Computed values

With r2SCAN, we obtain for Fe3Pd4Al8 (Pm-3m) an elastic shear modulus of 76 GPa and a Young's modulus (Y) of 192 GPa.